Calculated properties

We ran r2SCAN+rVV10 on a loss peak (mostly the bend of NH bonded to two Si) in the infrared difference spectrum (after less before, reacting groups only, field normal to the surface, 20 cm-1 line width) of the step N-H* + MoCl5 → N-MoCl4* + HCl on β-Si3N4(0001) surface terminated with 6.0 NH2 and 6.0 NH per nm² (A_cell = 1.5 nm²) (remark: such values missed their lab check in r2SCAN+rVV10; the product may have lower forms) and found that its harmonic vibrational frequency is 1226 1/cm. We ran rev-vdW-DF2 on the band of the Si-C stretch of CH3 bonded to Si (mixed with the wag of SiH2 bonded to C and Si; one mode per cell) at the reacting site after the step SiH3CH3(g) → SiH2CH3* + H* (at an adatom and the nearest rest atom (bare Si and bare Si)) on clean Si(111)-2×2 with adatoms (A_cell = 1.5 nm²) (remark: the product may have lower forms) and found that its harmonic vibrational frequency is 686 1/cm. When the band of the bend of OH bonded to two Al (mixed with the bend of OH bonded to two Al and Hf; the 2nd highest in wavenumber of 3 such; one mode per cell) at the reacting site after the step O-H* + Hf(OMe)4 → O-Hf(OMe)3* + MeOH on hydroxylated alpha-Al2O3 (0001) carrying 15.3 × 10¹⁴ bridging OH/cm² (A_cell = 1.4 nm²) is calculated with rev-vdW-DF2 (remark: such values missed their lab check in r2SCAN+rVV10; the product may have lower forms), the harmonic vibrational frequency is 1045 1/cm. When the band of the O-H stretch of weakly hydrogen-bonded OH bonded to Si (one mode per cell) at the reacting site after the step O-H* + GaMe3 → O-GaMe2* + CH4 on low-cristobalite SiO2(101) (single-silanol coverage: 4.9 nm⁻²) (A_cell = 1.6 nm²) is calculated with rev-vdW-DF2 (remark: such values missed their lab check in r2SCAN+rVV10; the product may have lower forms), the harmonic vibrational frequency is 3441 1/cm. We ran GGA-PBEsol on the band of the bend of OH bonded to two Hf (the 3rd highest in wavenumber of 5 such; one mode per cell) at the reacting site after the step O-H* + HfBr4 → O-HfBr3* + HBr on hydroxylated (-111) surface of monoclinic HfO2 with 2.3 terminal OH/nm² and 2.3 bridging OH/nm² (A_cell = 1.3 nm²) (remark: such values missed their lab check in r2SCAN+rVV10; the product may have lower forms) and found that its harmonic vibrational frequency is 738 1/cm. When gaseous BrO2 (name: bromine dioxide) is calculated with ωB97X-D3(BJ), the harmonic wavenumber of normal mode 1 of 3 in order of increasing frequency is 353 1/cm, the harmonic wavenumber of normal mode 2 of 3 in order of increasing frequency is 916 1/cm and the harmonic wavenumber of normal mode 3 of 3 in order of increasing frequency is 962 1/cm. When gaseous AsOBr2⁺ (singlet, rearranged, cation of: dibromooxoarsenic) is calculated with ωB97X-D3(BJ), the harmonic wavenumber of normal mode 1 of 6 in order of increasing frequency is 89 1/cm, the harmonic wavenumber of normal mode 2 of 6 in order of increasing frequency is 171 1/cm, the harmonic wavenumber of normal mode 3 of 6 in order of increasing frequency is 245 1/cm, the harmonic wavenumber of normal mode 4 of 6 in order of increasing frequency is 376 1/cm, the harmonic wavenumber of normal mode 5 of 6 in order of increasing frequency is 526 1/cm and the harmonic wavenumber of normal mode 6 of 6 in order of increasing frequency is 900 1/cm. We ran ωB97X-D3(BJ) on gaseous NCl3⁺ (doublet, cation of: nitrogen trichloride) and found that its harmonic wavenumber of normal mode 1 of 6 in order of increasing frequency is 197 1/cm, its harmonic wavenumber of normal mode 2 of 6 in order of increasing frequency is 295 1/cm, its harmonic wavenumber of normal mode 3 of 6 in order of increasing frequency is 295 1/cm, its harmonic wavenumber of normal mode 4 of 6 in order of increasing frequency is 527 1/cm, its harmonic wavenumber of normal mode 5 of 6 in order of increasing frequency is 936 1/cm and its harmonic wavenumber of normal mode 6 of 6 in order of increasing frequency is 936 1/cm. When gaseous MoS2 (name: molybdenum disulfide) is calculated with ωB97X-D3(BJ), the harmonic wavenumber of normal mode 1 of 3 in order of increasing frequency is 168 1/cm, the harmonic wavenumber of normal mode 2 of 3 in order of increasing frequency is 591 1/cm and the harmonic wavenumber of normal mode 3 of 3 in order of increasing frequency is 592 1/cm.